First-principles data

Ta2 W1 in I4/mmm, dilute Cu solute by r2SCAN -> heat of solution of Cu 0.48 eV, heat of solution of Cu at saturation 0.48 eV, change of volume by one atom of Cu -2.8 Å³, excess of the heat at saturation over that from the element 0.00 eV
C2 Ga1 Hf3 in P6_3/mmc, dilute Cu solute by r2SCAN -> heat of solution of Cu 0.86 eV, heat of solution of Cu at saturation 0.98 eV, change of volume by one atom of Cu -1.3 Å³, excess of the heat at saturation over that from the element 0.12 eV
C2 Ta2 Ti1 in C2/c, dilute Cu solute by r2SCAN -> heat of solution of Cu 2.72 eV, heat of solution of Cu at saturation 2.72 eV, change of volume by one atom of Cu -1.9 Å³, excess of the heat at saturation over that from the element 0.00 eV
Co4 Fe1 Ga1 in C2/m, dilute Cu solute by r2SCAN -> heat of solution of Cu 0.21 eV, heat of solution of Cu at saturation 0.21 eV, change of volume by one atom of Cu -1.7 Å³, excess of the heat at saturation over that from the element 0.00 eV
B1 Hf4 N3 in Pm-3m, dilute Cu solute by r2SCAN -> heat of solution of Cu 1.88 eV, heat of solution of Cu at saturation 2.10 eV, change of volume by one atom of Cu 7.1 Å³, excess of the heat at saturation over that from the element 0.22 eV
Rh7 Ru1 in Fm-3m, dilute Cu solute by r2SCAN -> heat of solution of Cu -0.33 eV, heat of solution of Cu at saturation -0.33 eV, change of volume by one atom of Cu -1.4 Å³, excess of the heat at saturation over that from the element 0.00 eV
ordered Ta0.25Nb0.75C in Cmmm, dilute Cu solute by r2SCAN -> heat of solution of Cu 2.68 eV, heat of solution of Cu at saturation 2.68 eV, change of volume by one atom of Cu 8.3 Å³, excess of the heat at saturation over that from the element 0.00 eV
Ta3 W1 in Immm, dilute Cu solute by r2SCAN -> heat of solution of Cu 0.80 eV, heat of solution of Cu at saturation 0.80 eV, change of volume by one atom of Cu -3.0 Å³, excess of the heat at saturation over that from the element 0.00 eV